Relaxed structures from a DFT study of a Si vacancy near the interface of Al2O3 on 4H-SiC(0001)

They can include metastable forms and reference structures, such as a clean host or a free molecule. Learned potentials proposed many of the starting structures, and made any amorphous part.

A periodic cell (Al50C75H4O81Si74, net moment 2 μB), relaxed in r2SCAN:
284
Lattice="11.0974 0 0 -0.4268 11.0892 0 0.2194 0.2714 24.2736" pbc="T T T"
C 8.174 0.784 0.113
C 10.325 3.068 0.212
C 7.309 3.733 0.203
C 4.272 4.428 0.163
C 6.477 6.639 0.213
C 0.433 8.195 0.206
C 5.581 9.616 0.172
C 0.056 0.078 0.284
C 5.171 1.503 0.308
C 3.424 7.502 0.274
C 8.672 8.9 0.251
C 2.584 10.465 0.281
C 2.209 2.325 0.371
C 1.287 5.226 0.373
C 9.454 5.967 0.423
Si 6.484 0.252 0.794
Si 8.605 2.509 0.778
Si 5.599 3.261 0.827
Si 4.732 6.177 0.759
Si 6.885 8.382 0.778
Si 8.999 10.67 0.842
Si 0.455 1.828 0.879
Si 7.724 5.435 0.896
Si 1.698 7.005 0.867
Si 3.92 9.196 0.896
Si 0.87 9.885 0.882
Si 3.488 1.061 0.976
Si 2.632 4.044 0.996
Si 10.7 4.729 1.048
Si 9.908 7.687 0.985
C 6.475 0.287 2.731
C 8.603 2.511 2.706
C 5.591 3.263 2.728
C 4.729 6.215 2.702
C 6.899 8.419 2.693
C 9.027 10.658 2.735
C 3.474 1.051 2.82
C 0.49 1.793 2.775
C 2.612 4.016 2.844
C 7.726 5.457 2.784
C 1.746 6.96 2.775
C 9.876 7.696 2.841
C 3.892 9.195 2.771
C 0.915 9.915 2.775
C 10.713 4.732 2.879
Si 6.889 2.03 3.341
Si 1.758 0.549 3.416
Si 9.864 1.291 3.384
Si 3.909 2.781 3.429
Si 8.991 4.221 3.428
Si 6.01 4.984 3.382
Si 3.041 5.75 3.413
Si 8.153 7.191 3.404
Si 5.183 7.937 3.353
Si 2.189 8.684 3.412
Si 10.297 9.432 3.415
Si 7.322 10.139 3.355
Si 4.355 10.905 3.409
Si 0.905 3.502 3.457
Si 0.056 6.469 3.46
C 6.917 2.218 5.191
C 7.445 10.005 5.2
C 1.758 0.551 5.308
C 9.87 1.291 5.289
C 3.891 2.777 5.315
C 0.906 3.503 5.334
C 9.01 4.235 5.317
C 6.007 4.997 5.286
C 3.036 5.735 5.309
C 0.054 6.464 5.337
C 8.155 7.185 5.3
C 5.171 7.934 5.269
C 2.19 8.677 5.308
C 10.306 9.429 5.305
C 4.184 10.861 5.262
Si 3.47 1.063 5.948
Si 0.476 1.779 5.939
Si 8.586 2.505 5.934
Si 5.59 3.269 5.929
Si 2.611 4.008 5.941
Si 10.717 4.736 5.947
Si 7.721 5.466 5.925
Si 4.74 6.222 5.929
Si 1.759 6.955 5.949
Si 9.86 7.702 5.929
Si 6.863 8.416 5.93
Si 3.911 9.158 5.945
Si 0.915 9.912 5.936
Si 9.015 10.665 5.927
C 3.452 1.045 7.822
C 0.474 1.773 7.823
C 8.568 2.511 7.818
C 5.602 3.265 7.813
C 2.61 3.999 7.828
C 10.712 4.731 7.829
C 7.729 5.476 7.81
C 4.742 6.218 7.821
C 1.753 6.945 7.833
C 9.858 7.702 7.808
C 6.864 8.424 7.816
C 3.883 9.161 7.833
C 0.908 9.901 7.82
C 9.005 10.653 7.807
C 6.423 0.282 8.014
Si 8.148 0.785 8.438
Si 5.154 1.547 8.438
Si 10.278 2.998 8.444
Si 4.32 4.493 8.45
Si 9.433 5.981 8.448
Si 8.57 8.927 8.445
Si 10.721 11.128 8.441
Si 2.181 2.275 8.458
Si 7.305 3.768 8.46
Si 1.323 5.22 8.465
Si 6.454 6.697 8.466
Si 3.457 7.44 8.468
Si 0.468 8.173 8.456
Si 5.584 9.632 8.482
Si 2.608 10.408 8.462
C 8.118 0.778 10.348
C 5.161 1.555 10.318
C 10.264 2.984 10.325
C 4.32 4.485 10.346
C 9.45 5.997 10.321
C 8.565 8.933 10.326
C 10.721 11.113 10.325
C 2.188 2.278 10.367
C 7.314 3.79 10.377
C 1.323 5.202 10.369
C 6.461 6.694 10.355
C 3.447 7.435 10.366
C 0.477 8.159 10.351
C 5.575 9.635 10.396
C 2.605 10.419 10.368
Si 0.465 1.758 10.913
Si 8.547 2.5 10.907
Si 5.612 3.266 10.938
Si 10.686 4.725 10.949
Si 8.992 10.651 10.919
Si 6.395 0.289 10.985
Si 3.477 1.063 10.973
Si 2.616 4 10.959
Si 7.783 5.532 11.044
Si 4.756 6.214 10.961
Si 1.743 6.914 10.977
Si 9.851 7.718 10.968
Si 6.869 8.412 11.016
Si 3.866 9.155 10.977
Si 0.9 9.879 10.959
H 0.491 1.71 12.387
O 10.587 4.67 12.533
H 4.724 6.187 12.453
O 6.171 0.343 12.619
O 8.425 2.444 12.568
O 5.6 3.199 12.61
O 2.766 4.017 12.64
O 1.824 6.868 12.641
O 9.746 7.894 12.623
O 6.911 8.273 12.614
O 3.736 9.247 12.631
O 0.879 9.684 12.604
O 9.07 10.735 12.554
O 3.62 1.151 12.65
O 8.013 5.686 12.678
Al 4.242 10.83 13.488
Al 3.998 2.903 13.577
Al 8.122 7.428 13.571
Al 9.344 4.132 13.66
Al 2.007 8.493 13.682
Al 10.171 9.443 13.697
Al 9.564 1.06 13.755
Al 6.899 2.368 13.762
Al 2.547 5.436 13.933
O 10.317 2.64 14.137
O 10.49 11.138 14.408
O 7.959 1.033 14.61
O 5.134 1.95 14.644
O 7.732 3.776 14.601
O 8.702 8.915 14.623
O 2.711 10.163 14.609
O 3.929 4.404 14.735
O 2.876 7.099 14.733
O 0.468 8.758 14.78
O 2.039 1.717 14.873
Al 1.102 11.089 14.874
O 1.258 4.574 14.962
O 9.755 5.253 15.049
Al 0.699 2.828 15.053
O 5.155 10.459 15.138
O 7.614 6.83 15.245
Al 7.931 5.146 15.735
Al 6.684 11.184 15.781
Al 0.129 5.513 15.98
Al 3.824 9.624 16.071
Al 8.145 8.392 16.225
Al 4.74 1.392 16.257
Al 4.44 4.412 16.42
Al 2.84 7.176 16.491
O 10.955 2.405 16.631
O 0.976 6.902 16.639
Al 0.372 8.629 16.605
O 0.589 10.696 16.614
O 6.232 4.397 16.76
O 4.532 8.011 16.825
O 6.4 1.388 16.897
O 2.312 8.897 16.853
O 7.366 10.019 16.901
O 3.473 11.133 17.029
O 4.054 2.792 17.14
O 9.702 8.467 17.154
O 8.883 5.072 17.318
O 3.253 5.548 17.269
Al 0.231 0.96 17.561
O 0.339 4.717 17.636
Al 6.849 2.957 17.691
O 7.29 7.451 17.718
Al 10.033 3.581 17.75
Al 1.919 10.459 17.857
O 8.527 2.632 18.086
Al 5.627 7.784 18.205
O 1.844 1.119 18.374
Al 1.872 5.186 18.409
Al 8.645 6.485 18.361
O 9.656 11.231 18.539
Al 3.279 2.132 18.582
O 0.58 9.081 18.615
Al 7.12 10.317 18.685
O 5.54 9.488 18.886
Al 9.899 9.084 18.98
O 10.631 2.623 19.23
O 2.378 3.574 19.201
Al 9.148 1.468 19.398
O 6.16 3.463 19.354
O 9.826 7.245 19.422
O 2.689 10.016 19.356
O 4.601 1.196 19.472
O 5.358 6.462 19.512
O 7.368 0.816 19.554
O 8.183 9.301 19.61
O 1.69 6.45 19.679
Al 4.306 10.477 19.669
O 8.134 5.513 19.764
Al 1.78 8.429 19.829
Al 6.474 5.119 19.939
Al 1.013 2.845 20.106
Al 5.921 2.05 20.451
O 3.383 8.138 20.598
Al 9.436 6.289 20.922
O 10.206 9.707 20.935
O 1.52 1.372 21.032
Al 4.425 6.896 21.055
O 9.621 1.166 21.198
O 0.68 4.187 21.181
Al 1.508 5.819 21.424
Al 8.521 9.186 21.404
O 4.517 10.334 21.433
Al 11.159 0.265 21.481
O 1.367 9.093 21.518
O 4.424 2.559 21.6
O 3.422 5.474 21.592
O 11.024 6.847 21.734
O 8.284 7.397 21.711
O 7.207 2.341 21.786
O 6.445 5.146 21.776
O 5.729 7.882 21.849
O 9.253 4.691 22.011
Al 3.028 9.336 22.036
O 7.274 10.361 21.963
Al 2.984 1.443 22.121
Al 8.262 0.944 22.374
Al 7.66 3.958 22.512
Al 0.001 8.522 22.531
Al 5.757 9.601 22.48
Al 3.937 4.067 22.608
Al 6.883 6.784 22.562
Al 10.849 4.204 22.729
O 2.76 10.962 23.029
O 0.405 0.353 23.133
O 3.516 8.04 23.119
O 9.375 9.149 23.11
O 2.601 2.82 23.169
O 1.233 5.259 23.216
H 5.367 1.758 23.487
H 9.725 6.287 23.609

A periodic cell (Al50C75H4O81Si74, charge -2, net moment 2 μB), relaxed in r2SCAN:
284
Lattice="11.0974 0 0 -0.4268 11.0892 0 0.2194 0.2714 24.2736" pbc="T T T"
C 8.171 0.783 0.111
C 10.319 3.066 0.215
C 7.304 3.732 0.208
C 4.266 4.424 0.164
C 6.475 6.637 0.218
C 0.43 8.191 0.213
C 5.577 9.613 0.166
C 0.052 0.075 0.286
C 5.165 1.5 0.298
C 3.419 7.493 0.26
C 8.671 8.899 0.252
C 2.58 10.459 0.281
C 2.2 2.321 0.369
C 1.281 5.223 0.379
C 9.448 5.965 0.427
Si 6.475 0.251 0.809
Si 8.598 2.505 0.794
Si 5.593 3.253 0.839
Si 4.728 6.172 0.769
Si 6.88 8.384 0.79
Si 0.449 1.825 0.892
Si 7.719 5.432 0.911
Si 1.697 7.001 0.878
Si 3.916 9.186 0.898
Si 0.867 9.885 0.895
Si 8.995 10.671 0.853
Si 3.483 1.06 0.979
Si 2.626 4.038 1.005
Si 9.903 7.686 0.999
Si 10.694 4.726 1.059
C 6.457 0.28 2.715
C 8.593 2.506 2.71
C 5.586 3.256 2.73
C 4.725 6.209 2.701
C 6.895 8.421 2.694
C 9.019 10.658 2.738
C 3.462 1.055 2.805
C 0.481 1.791 2.779
C 2.606 4.015 2.845
C 7.721 5.455 2.79
C 1.74 6.958 2.777
C 9.87 7.696 2.846
C 3.886 9.183 2.752
C 0.91 9.915 2.779
C 10.705 4.729 2.884
Si 1.759 0.55 3.433
Si 9.855 1.289 3.397
Si 6.876 2.008 3.363
Si 3.904 2.77 3.435
Si 8.982 4.213 3.442
Si 6.004 4.975 3.394
Si 3.037 5.748 3.421
Si 8.144 7.194 3.417
Si 5.175 7.94 3.358
Si 2.191 8.686 3.427
Si 10.29 9.436 3.429
Si 7.303 10.151 3.375
Si 0.899 3.498 3.466
Si 0.05 6.468 3.469
Si 4.327 10.895 3.455
C 6.914 2.201 5.198
C 7.438 10.022 5.207
C 4.182 10.86 5.229
C 1.735 0.561 5.314
C 9.857 1.294 5.296
C 3.885 2.769 5.313
C 0.901 3.502 5.338
C 9.007 4.232 5.326
C 6.001 4.993 5.291
C 3.032 5.731 5.311
C 0.046 6.459 5.341
C 8.147 7.186 5.306
C 5.164 7.938 5.265
C 2.179 8.657 5.314
C 10.304 9.431 5.313
Si 3.501 1.009 5.911
Si 0.466 1.772 5.939
Si 8.563 2.495 5.941
Si 5.593 3.244 5.926
Si 2.615 3.997 5.937
Si 10.711 4.733 5.949
Si 7.716 5.466 5.927
Si 4.74 6.231 5.925
Si 1.754 6.957 5.947
Si 9.854 7.705 5.931
Si 6.854 8.441 5.929
Si 3.911 9.22 5.908
Si 0.919 9.913 5.931
Si 8.995 10.664 5.934
C 3.469 1.041 7.809
C 0.479 1.775 7.827
C 8.574 2.513 7.829
C 5.608 3.264 7.813
C 2.615 3.999 7.826
C 10.718 4.733 7.833
C 7.732 5.48 7.814
C 4.747 6.222 7.82
C 1.76 6.946 7.835
C 9.863 7.704 7.813
C 6.868 8.431 7.82
C 3.894 9.175 7.822
C 0.914 9.904 7.822
C 9.011 10.658 7.818
C 6.461 0.292 7.94
Si 8.106 0.774 8.436
Si 5.212 1.502 8.405
Si 2.202 2.264 8.439
Si 10.279 2.996 8.44
Si 4.332 4.489 8.438
Si 9.437 5.983 8.445
Si 0.476 8.179 8.45
Si 8.569 8.935 8.441
Si 5.608 9.705 8.445
Si 2.626 10.415 8.445
Si 10.722 11.128 8.435
Si 7.309 3.764 8.451
Si 1.332 5.221 8.458
Si 6.458 6.711 8.46
Si 3.471 7.462 8.45
C 5.165 1.565 10.315
C 10.276 2.991 10.328
C 4.327 4.491 10.341
C 9.458 5.999 10.325
C 8.571 8.937 10.331
C 10.732 11.117 10.326
C 8.144 0.788 10.371
C 2.196 2.281 10.362
C 7.323 3.791 10.378
C 1.331 5.206 10.369
C 6.468 6.696 10.359
C 3.455 7.443 10.36
C 0.485 8.166 10.355
C 5.583 9.639 10.403
C 2.615 10.425 10.369
Si 0.476 1.762 10.903
Si 8.56 2.499 10.901
Si 5.618 3.263 10.92
Si 2.626 4.002 10.942
Si 10.696 4.727 10.947
Si 4.761 6.218 10.949
Si 9 10.66 10.916
Si 6.407 0.3 10.964
Si 3.493 1.073 10.959
Si 7.787 5.53 11.038
Si 1.754 6.92 10.964
Si 9.857 7.724 10.961
Si 6.868 8.421 11.014
Si 3.882 9.163 10.965
Si 0.912 9.89 10.95
H 0.501 1.712 12.382
H 4.717 6.188 12.445
O 10.599 4.67 12.537
O 6.184 0.373 12.622
O 8.443 2.471 12.578
O 5.616 3.212 12.606
O 2.776 4.021 12.634
O 1.836 6.872 12.638
O 9.757 7.891 12.625
O 6.923 8.267 12.618
O 3.728 9.252 12.634
O 0.884 9.699 12.608
O 9.092 10.723 12.562
O 3.623 1.162 12.655
O 8.027 5.673 12.683
Al 4.027 2.918 13.547
Al 4.248 10.844 13.467
Al 9.334 4.117 13.635
Al 8.136 7.419 13.559
Al 9.569 1.059 13.746
Al 6.901 2.354 13.736
Al 2.03 8.506 13.657
Al 10.168 9.45 13.679
Al 2.553 5.44 13.91
O 10.32 2.637 14.145
O 10.474 11.136 14.432
O 7.967 1.03 14.61
O 5.133 1.962 14.645
O 7.727 3.764 14.61
O 8.713 8.907 14.627
O 2.718 10.16 14.617
O 3.933 4.41 14.73
O 2.884 7.099 14.731
O 0.482 8.781 14.777
O 2.022 1.683 14.908
Al 1.091 11.055 14.865
O 1.269 4.565 14.96
O 9.757 5.238 15.045
Al 0.702 2.817 15.051
O 5.152 10.47 15.141
O 7.622 6.825 15.246
Al 7.947 5.14 15.721
Al 6.684 11.189 15.778
Al 0.134 5.504 15.966
Al 3.822 9.624 16.065
Al 4.731 1.386 16.245
Al 8.146 8.389 16.22
Al 4.433 4.406 16.414
Al 2.837 7.172 16.484
O 10.951 2.408 16.638
O 0.969 6.902 16.623
Al 0.369 8.63 16.597
O 0.583 10.674 16.621
O 6.218 4.397 16.771
O 4.533 8.009 16.825
O 6.391 1.388 16.897
O 2.315 8.89 16.864
O 7.364 10.02 16.898
O 3.471 11.128 17.035
O 4.043 2.786 17.137
O 9.7 8.465 17.158
O 8.88 5.074 17.317
O 3.246 5.545 17.27
Al 0.227 0.948 17.541
O 0.337 4.721 17.632
Al 6.837 2.957 17.691
Al 10.028 3.584 17.749
O 7.283 7.452 17.72
Al 1.917 10.453 17.858
O 8.518 2.637 18.082
Al 5.62 7.781 18.213
O 1.834 1.115 18.365
Al 1.868 5.183 18.413
Al 8.634 6.482 18.361
O 9.647 11.245 18.53
Al 3.269 2.125 18.579
O 0.578 9.068 18.619
Al 7.119 10.316 18.682
O 5.537 9.49 18.884
Al 9.899 9.073 18.986
O 10.612 2.645 19.241
O 2.367 3.568 19.199
Al 9.141 1.475 19.396
O 6.149 3.464 19.359
O 9.819 7.235 19.421
O 2.676 10.027 19.366
O 7.366 0.815 19.545
O 4.596 1.194 19.472
O 5.35 6.466 19.524
O 8.181 9.297 19.606
O 1.684 6.446 19.682
Al 4.3 10.474 19.674
O 8.124 5.51 19.761
Al 1.778 8.425 19.833
Al 6.463 5.121 19.948
Al 0.999 2.849 20.112
Al 5.905 2.055 20.461
O 3.391 8.144 20.578
Al 9.428 6.282 20.927
O 10.204 9.716 20.918
O 1.508 1.371 21.025
Al 4.416 6.904 21.085
O 9.612 1.169 21.195
O 0.672 4.19 21.185
Al 1.501 5.817 21.434
Al 8.525 9.188 21.407
O 4.52 10.329 21.433
Al 11.147 0.268 21.485
O 1.363 9.069 21.521
O 4.409 2.557 21.598
O 3.414 5.468 21.59
O 11.015 6.844 21.733
O 8.278 7.397 21.706
O 7.2 2.342 21.782
O 6.444 5.149 21.78
O 5.734 7.887 21.851
O 9.247 4.69 22.008
Al 3.024 9.334 22.041
O 7.276 10.365 21.954
Al 2.964 1.442 22.131
Al 8.259 0.948 22.386
Al 7.654 3.957 22.526
Al 5.764 9.607 22.487
Al 3.921 4.065 22.621
Al 6.883 6.787 22.575
Al 0.005 8.508 22.555
Al 10.842 4.206 22.743
O 2.747 10.955 23.017
O 0.403 0.356 23.131
O 3.502 8.003 23.092
O 9.379 9.146 23.103
O 2.576 2.828 23.158
O 1.226 5.265 23.217
H 5.365 1.759 23.479
H 9.716 6.287 23.613

A periodic cell (Al50C75H4O81Si74, net moment 2 μB), relaxed in r2SCAN:
284
Lattice="11.0974 0 0 -0.4268 11.0892 0 0.2194 0.2714 24.2736" pbc="T T T"
C 8.174 0.79 0.101
C 10.322 3.072 0.221
C 7.308 3.739 0.207
C 4.273 4.43 0.17
C 6.475 6.647 0.218
C 0.429 8.199 0.208
C 5.575 9.617 0.16
C 0.05 0.082 0.29
C 5.163 1.511 0.289
C 3.421 7.503 0.276
C 8.668 8.905 0.255
C 2.58 10.467 0.281
C 2.206 2.327 0.374
C 1.285 5.228 0.378
C 9.452 5.972 0.426
Si 6.476 0.258 0.763
Si 8.6 2.512 0.781
Si 5.601 3.261 0.83
Si 4.732 6.179 0.762
Si 6.88 8.393 0.779
Si 8.99 10.677 0.845
Si 0.453 1.831 0.884
Si 7.722 5.443 0.899
Si 1.695 7.009 0.87
Si 3.916 9.199 0.893
Si 0.864 9.889 0.884
Si 3.487 1.063 0.974
Si 2.631 4.046 0.999
Si 9.905 7.693 0.988
Si 10.697 4.733 1.053
C 6.464 0.291 2.663
C 8.595 2.513 2.717
C 5.6 3.257 2.739
C 4.73 6.214 2.705
C 6.894 8.436 2.703
C 9.011 10.666 2.747
C 3.477 1.048 2.82
C 0.492 1.795 2.78
C 2.614 4.016 2.846
C 7.725 5.47 2.787
C 1.743 6.964 2.78
C 9.871 7.705 2.842
C 3.887 9.198 2.771
C 0.904 9.921 2.779
C 10.709 4.736 2.885
Si 6.885 1.999 3.335
Si 7.291 10.172 3.347
Si 1.765 0.55 3.419
Si 9.867 1.298 3.39
Si 3.912 2.78 3.43
Si 8.983 4.227 3.428
Si 6.014 4.98 3.384
Si 3.04 5.752 3.416
Si 8.146 7.209 3.405
Si 5.178 7.937 3.354
Si 2.183 8.693 3.412
Si 10.281 9.443 3.42
Si 4.367 10.907 3.387
Si 0.905 3.505 3.46
Si 0.049 6.477 3.463
C 1.814 0.546 5.311
C 9.885 1.302 5.292
C 6.839 1.817 5.272
C 3.905 2.77 5.312
C 0.91 3.506 5.335
C 8.97 4.223 5.315
C 6.024 4.946 5.285
C 3.039 5.735 5.309
C 0.042 6.478 5.34
C 8.127 7.252 5.301
C 5.168 7.924 5.267
C 2.203 8.715 5.309
C 10.248 9.463 5.312
C 7.147 10.307 5.276
C 4.543 10.953 5.3
C 6.466 0.304 5.549
Si 3.562 1.033 5.929
Si 0.506 1.774 5.937
Si 8.553 2.469 5.925
Si 5.623 3.194 5.918
Si 2.622 4.002 5.937
Si 10.704 4.73 5.945
Si 7.712 5.494 5.922
Si 4.751 6.199 5.926
Si 1.767 6.971 5.947
Si 9.845 7.725 5.933
Si 6.829 8.502 5.922
Si 3.95 9.201 5.926
Si 0.894 9.928 5.934
Si 8.93 10.702 5.921
C 3.579 1.009 7.811
C 0.508 1.765 7.818
C 8.576 2.529 7.811
C 5.639 3.246 7.803
C 2.628 3.987 7.82
C 10.716 4.734 7.825
C 7.735 5.504 7.803
C 4.75 6.206 7.817
C 1.752 6.944 7.828
C 9.848 7.725 7.81
C 6.845 8.454 7.816
C 3.877 9.155 7.822
C 0.885 9.915 7.818
C 8.893 10.695 7.807
Si 2.248 2.251 8.444
Si 10.294 2.994 8.433
Si 7.325 3.792 8.448
Si 4.341 4.468 8.438
Si 9.439 5.995 8.445
Si 8.544 8.949 8.447
Si 10.676 11.144 8.434
Si 7.985 0.857 8.475
Si 5.361 1.481 8.462
Si 1.332 5.212 8.455
Si 6.451 6.713 8.461
Si 3.461 7.431 8.456
Si 0.465 8.179 8.452
Si 5.555 9.634 8.542
Si 2.616 10.405 8.453
C 5.198 1.527 10.326
C 10.27 2.976 10.317
C 4.335 4.468 10.335
C 9.458 5.997 10.317
C 0.479 8.156 10.346
C 8.559 8.933 10.328
C 10.711 11.111 10.316
C 8.096 0.774 10.366
C 2.21 2.263 10.352
C 7.326 3.793 10.368
C 1.331 5.191 10.36
C 6.466 6.691 10.352
C 3.45 7.424 10.357
C 5.569 9.621 10.441
C 2.607 10.409 10.362
Si 0.477 1.753 10.898
Si 8.55 2.5 10.906
Si 5.632 3.254 10.932
Si 2.629 3.989 10.946
Si 10.692 4.719 10.941
Si 0.897 9.877 10.949
Si 8.985 10.651 10.915
Si 6.4 0.27 11.036
Si 3.495 1.049 10.961
Si 7.792 5.53 11.04
Si 4.762 6.201 10.951
Si 1.745 6.905 10.968
Si 9.853 7.718 10.964
Si 6.87 8.4 11.031
Si 3.857 9.139 10.988
H 0.515 1.709 12.373
H 4.725 6.171 12.443
O 10.593 4.666 12.526
O 3.63 1.145 12.641
O 8.427 2.453 12.569
O 5.61 3.191 12.605
O 2.773 4.01 12.629
O 1.827 6.862 12.634
O 9.752 7.893 12.619
O 6.918 8.257 12.627
O 3.708 9.233 12.643
O 0.874 9.686 12.597
O 9.068 10.739 12.551
O 6.171 0.324 12.661
O 8.025 5.677 12.676
Al 4.227 10.823 13.503
Al 4.005 2.904 13.569
Al 8.137 7.42 13.575
Al 9.344 4.131 13.651
Al 2.013 8.493 13.673
Al 10.177 9.445 13.69
Al 9.566 1.059 13.756
Al 6.902 2.37 13.769
Al 2.549 5.435 13.924
O 10.321 2.639 14.131
O 10.49 11.138 14.407
O 7.964 1.036 14.615
O 5.134 1.957 14.648
O 7.734 3.776 14.604
O 8.714 8.911 14.624
O 2.713 10.171 14.616
O 3.931 4.406 14.728
O 2.876 7.098 14.728
O 0.476 8.765 14.775
O 2.039 1.714 14.872
Al 1.1 11.088 14.876
Al 0.701 2.828 15.048
O 1.261 4.573 14.956
O 9.758 5.252 15.044
O 7.62 6.828 15.247
O 5.15 10.463 15.153
Al 7.937 5.145 15.735
Al 6.685 11.186 15.784
Al 0.132 5.512 15.974
Al 3.822 9.626 16.083
Al 8.148 8.393 16.225
Al 4.739 1.39 16.258
Al 4.439 4.411 16.415
Al 2.839 7.175 16.487
O 10.955 2.405 16.627
O 0.974 6.903 16.633
Al 0.373 8.63 16.601
O 0.587 10.696 16.616
O 6.231 4.398 16.759
O 4.53 8.011 16.827
O 6.399 1.389 16.899
O 2.311 8.896 16.856
O 7.369 10.02 16.901
O 3.469 11.135 17.039
O 4.052 2.792 17.138
O 9.704 8.468 17.155
O 8.887 5.075 17.317
O 3.252 5.547 17.265
Al 0.23 0.962 17.56
O 0.342 4.717 17.631
Al 6.848 2.959 17.69
Al 10.035 3.582 17.747
O 7.291 7.453 17.719
Al 1.913 10.458 17.862
O 8.528 2.635 18.083
Al 5.627 7.784 18.206
O 1.84 1.119 18.377
Al 1.874 5.184 18.408
Al 8.646 6.486 18.361
O 9.653 11.233 18.537
Al 3.277 2.131 18.58
O 0.58 9.082 18.618
Al 7.121 10.318 18.684
O 5.541 9.489 18.885
Al 9.899 9.084 18.979
O 10.632 2.626 19.227
O 2.377 3.574 19.202
Al 9.148 1.471 19.394
O 6.16 3.466 19.354
O 9.826 7.246 19.423
O 2.687 10.016 19.359
O 4.6 1.198 19.473
O 5.357 6.462 19.512
O 7.368 0.818 19.552
O 8.184 9.302 19.61
O 1.689 6.448 19.679
Al 4.304 10.479 19.667
O 8.135 5.514 19.765
Al 1.779 8.428 19.83
Al 6.474 5.121 19.94
Al 1.012 2.845 20.107
Al 5.919 2.053 20.45
O 3.382 8.137 20.598
Al 9.435 6.29 20.923
O 10.206 9.709 20.941
O 1.518 1.372 21.035
Al 4.423 6.895 21.055
O 9.622 1.17 21.193
O 0.679 4.186 21.186
Al 1.506 5.819 21.426
Al 8.52 9.188 21.405
O 4.514 10.334 21.431
Al 11.158 0.268 21.484
O 1.366 9.091 21.52
O 4.421 2.563 21.598
O 3.42 5.474 21.596
O 11.023 6.847 21.737
O 8.283 7.399 21.712
O 7.206 2.345 21.784
O 6.446 5.149 21.779
O 5.728 7.882 21.847
O 9.253 4.692 22.015
Al 3.026 9.335 22.037
O 7.273 10.364 21.959
Al 2.983 1.444 22.121
Al 8.264 0.948 22.367
Al 7.659 3.961 22.515
Al -0.002 8.523 22.532
Al 5.756 9.601 22.473
Al 3.936 4.068 22.612
Al 6.882 6.787 22.565
Al 10.848 4.204 22.734
O 2.753 10.962 23.029
O 0.393 0.36 23.138
O 3.512 8.037 23.12
O 9.37 9.152 23.113
O 2.6 2.821 23.172
O 1.231 5.26 23.22
H 5.344 1.788 23.47
H 9.726 6.291 23.612
